Simulation summary

## amorphous solid Ru35Ti65, melt-quenched
PBEsol results
remark: one sample is partly crystalline; a learned potential made the glass
Ru–Ru distance of closest approach: 2.53 angstrom
shortest Ru–Ti distance: 2.29 angstrom
Ti–Ti distance of closest approach: 2.50 angstrom

## amorphous solid Ru35Zr65, melt-quenched
PBEsol results
remark: not fully relaxed; a learned potential made the glass
Ru–Ru distance of closest approach: 2.54 angstrom
shortest Ru–Zr distance: 2.43 angstrom
Zr–Zr distance of closest approach: 2.79 angstrom